Simulation summary

| Crystal | Symmetry | Case | Method | Remark | Result |
|---|---|---|---|---|---|
| Li₄Mg₅Ta₂O₁₂ | F222 | - | HSE | - | calculated direct gap Eg^dir 4.97 eV |
| LiBaInS3 | Imm2 | - | r2SCAN+rVV10 | - | E_form -1.53 eV atom⁻¹ |
| Cr₄C₃N | P6̄m2 | - | GGA-PBEsol | - | magnetic moment per atom 0.00 μ_B/atom |
| Li₂Mo₃S₄ | P1̄ | - | r²SCAN | - | G 36 GPa; Young's modulus 90 GPa |
| CaTiTeO₆ | Pna2₁ | (210) surface plane | r²SCAN | - | E_vac − E_VBM 5.98 eV |
| Ta₄Ir₅Ga | P2/m | - | r²SCAN | with spin-orbit coupling | energy above the lowest-energy combination of other phases 75 meV per atom |
| BiReO₅ | P1̄ | - | r2SCAN+rVV10 | - | D_calc 7.20 g/cm3; atomization energy per atom 5.16 eV atom⁻¹ |
| LaMnTi2O6 | Pmn21 | - | r²SCAN | - | G 81 GPa; Young's modulus 212 GPa |
| OsBeSi | I4mm | - | r²SCAN | - | bulk modulus B0 255 GPa |
| CuHgBe₂InTe₅ | C2 | - | HSE | - | E_form -0.39 eV atom⁻¹ |
| Ce₄FeCo₃Si₄ | P4̄2m | - | r²SCAN | - | bulk modulus B0 68 GPa |
| FeAsO₄ | Pnma | - | r2SCAN+U+rVV10 | - | magnetic moment per atom 0.00 μ_B/atom |